NbRuPdPt (Pmmm) by DFT (r2SCAN) => density of states at the Fermi level with spin-orbit coupling 0.74 per eV per atom
tetragonal HgYbF$_{4}$ (#123) by DFT (r2SCAN) => density of states at the Fermi level with spin-orbit coupling 0.96 per eV per atom
tetragonal SnAu$_{2}$Mg$_{2}$ (#127) by DFT (r2SCAN) => density of states at the Fermi level with spin-orbit coupling 0.28 per eV per atom
monoclinic Hf$_{2}$NaTe$_{4}$ (#10) by r2SCAN+rVV10 => density of states at the Fermi level with spin-orbit coupling 0.36 per eV per atom
tetragonal Pt$_{15}$NiMg$_{4}$ (#123) by DFT (r2SCAN) => density of states at the Fermi level with spin-orbit coupling 0.93 per eV per atom, cohesive energy per atom with spin-orbit coupling (SOC) 4.92 eV/atom
TiRuRhSb (I-4m2) by DFT (r2SCAN) => density of states at the Fermi level with spin-orbit coupling 0.19 per eV per atom
hexagonal Nb$_{3}$IrTe$_{6}$ (#182) by DFT (r2SCAN) => density of states at the Fermi level with spin-orbit coupling 0.51 per eV per atom
monoclinic NiNa$_{2}$IO$_{6}$ (#12) by DFT (r2SCAN) => density of states at the Fermi level with spin-orbit coupling 0.48 per eV per atom
monoclinic IrNi$_{3}$Cr (#11) by DFT (r2SCAN) => density of states at the Fermi level with spin-orbit coupling 1.12 per eV per atom, cohesive energy per atom with spin-orbit coupling (SOC) 4.71 eV/atom
LaThVN4 (Cmcm) by DFT (r2SCAN) => density of states at the Fermi level with spin-orbit coupling 0.08 per eV per atom
hexagonal Ga$_{3}$Ta$_{5}$B (#193) by DFT (r2SCAN) => density of states at the Fermi level with spin-orbit coupling 0.25 per eV per atom
tetragonal LaCa$_{2}$SbN (#123) by DFT (r2SCAN) => density of states at the Fermi level with spin-orbit coupling 0.43 per eV per atom
hexagonal ordered ZrSb$_{0.5}$As$_{0.5}$ (#194) by DFT (r2SCAN) => density of states at the Fermi level with spin-orbit coupling 0.28 per eV per atom
orthorhombic In$_{3}$AgPt$_{2}$Y$_{2}$La (#38) by DFT (r2SCAN) => density of states at the Fermi level with spin-orbit coupling 0.46 per eV per atom
PtCu5 (Cmmm) by DFT (r2SCAN) => density of states at the Fermi level with spin-orbit coupling 0.29 per eV per atom, cohesive energy per atom with spin-orbit coupling (SOC) 4.20 eV/atom
tetragonal FePuC$_{2}$ (#129) by DFT (r2SCAN) => density of states at the Fermi level with spin-orbit coupling 0.47 per eV per atom